Calculated properties

We ran PBEsol on the (110) surface of Mg2La3In (space group P4/mmm) (11.0 Å film) and found that its γ_surf is 0.85 J m-2.
We ran HSE06 on the (001) surface of LaPd2Au (space group Pmma) (20.5 Å film) (remark: doubtful: it includes the strain energy of another functional's geometry) and found that its γ_surf is 0.98 J m-2.
We ran PBEsol on the (101) Ti₅MnRh₄ surface (space group P4/mmm) (11.6 Å film) and found that its γ_surf is 2.68 J m-2.
We ran r2SCAN on the (101̄0) FeB₂ surface (space group P6₃/mmc) (7.2 Å film) (remark: doubtful) and found that its γ_surf is 2.22 J m-2.
We ran HSE06 on the (001) RbAuCdS₂ surface (space group Pcca) (3.5 Å film) and found that its γ_surf is 0.25 J m-2.
We ran PBEsol on the (001) surface of Fe2Ni (space group Cmcm) (6.8 Å film) and found that its γ_surf is 2.70 J m-2.
When the (11-20) surface of Co3Ni (space group R-3m) (6.1 Å film) is calculated with HSE03 (remark: doubtful: it includes the strain energy of another functional's geometry), the γ_surf is 1.90 J m-2.
We ran optB88-vdW on the (101) surface of CaLa4Au5 (space group P4/mmm) (10.8 Å film) (remark: doubtful: it includes the strain energy of another functional's geometry) and found that its γ_surf is 1.34 J m-2.
When the (111) AuGa₂ surface (space group Fm3̄m) (10.5 Å film) is calculated with LDA (remark: doubtful: it includes the strain energy of another functional's geometry), the γ_surf is 0.89 J m-2.
When the (010) surface of Ti3Pt2PdZn2Al (space group Amm2) (6.4 Å film) is calculated with r2SCAN+SOC (remark: doubtful: it includes the strain energy of another functional's geometry), the γ_surf is 2.25 J m-2.
We ran r2SCAN on the (010) surface of NaO3 (space group Imm2) (13.5 Å film) and found that its γ_surf is 0.61 J m-2.
When the (001) W₃Mo₂Ge₂Si₈ surface (space group C2/m) (11.4 Å film) is calculated with HSE06 (remark: doubtful: it includes the strain energy of another functional's geometry), the γ_surf is 2.55 J m-2.
We ran r2SCAN on the (112̄0) CrWN₂ surface (space group R3m) (8.5 Å film) (remark: not the ground state) and found that its γ_surf is 2.07 J m-2.
We ran r2SCAN on the (010) Y₃Co₂Sn₃ surface (space group C2/m) (8.6 Å film) and found that its γ_surf is 1.54 J m-2.
When the (112̄0) Ba₂Pd₆CuP surface (space group R3̄m) (6.8 Å film) is calculated with HSE06 (remark: doubtful: it includes the strain energy of another functional's geometry), the γ_surf is 0.73 J m-2.
When the (110) Zr₄NbZn₅ surface (space group P4/mmm) (7.1 Å film) is calculated with HSEsol (remark: doubtful: it includes the strain energy of another functional's geometry), the γ_surf is 1.97 J m-2.
When the (100) anti-ThCr2Si2-type Gd₂BiO₂ surface (5.8 Å film) is calculated with PBEsol, the γ_surf is 1.00 J m-2.
When the (001) Sc₃GeS₂ surface (space group Immm) (11.2 Å film) is calculated with PET-OMat-S (machine-learned potential), the γ_surf is 0.96 J m-2.
When the (101) L10 VRh surface (8.7 Å film) is calculated with rev-vdW-DF2 (remark: doubtful: it includes the strain energy of another functional's geometry), the γ_surf is 2.62 J m-2.
We ran vdW-DF-cx on the (110) Sb₂OS₂ surface (space group Cmc2₁) (14.8 Å film) (remark: doubtful: it includes the strain energy of another functional's geometry) and found that its γ_surf is 0.77 J m-2.
We ran HSE06 on the (010) SrCa₅Se₆ surface (space group C2/m) (6.3 Å film) and found that its γ_surf is 0.92 J m-2.
When the (101) surface of ZnIn8 (space group I4/mmm) (8.2 Å film) is calculated with PBEsol, the γ_surf is 0.45 J m-2.
We ran r2SCAN+SOC on the (112̄0) IrB surface (space group P6̄m2) (7.5 Å film) and found that its γ_surf is 2.32 J m-2.
We ran EAM (force field) on the (110) WCo₂Al surface (space group P4/mmm) (3.8 Å film) and found that its γ_surf is 1.95 J m-2.
When the (001) Ir₂O₂F₃ surface (space group C2/c) (10.8 Å film) is calculated with r2SCAN, the γ_surf is 1.63 J m-2.
We ran HSE06 on the (11-20) surface of Ta2VC2 (space group R-3m) (7.7 Å film) (remark: doubtful: it includes the strain energy of another functional's geometry) and found that its γ_surf is 3.64 J m-2.
We ran r2SCAN on the (101̄1) CaTiO₃ surface (space group R3̄) (8.7 Å film) and found that its γ_surf is 1.07 J m-2.
When the (112̄0) NaTl₂CrCl₆ surface (space group P3̄m1) (6.9 Å film) is calculated with MACE-MPA-0 (machine-learned potential), the γ_surf is 0.07 J m-2.
When the (110) HgZnTe₂ surface (space group I4̄2d) (13.4 Å film) is calculated with Stillinger-Weber (force field), the γ_surf is 0.56 J m-2.
When the (101̄0) La₃ZnAl₃Si₂ surface (space group P6̄2m) (18.7 Å film) is calculated with r2SCAN, the γ_surf is 1.00 J m-2.
When the (101) surface of V5Cr4Ni (space group P4/mmm) (8.5 Å film) is calculated with r2SCAN, the γ_surf is 3.25 J m-2.
When the (112̄0) Mo₂O₃ surface (space group R3̄c) (9.3 Å film) is calculated with r2SCAN, the γ_surf is 2.17 J m-2.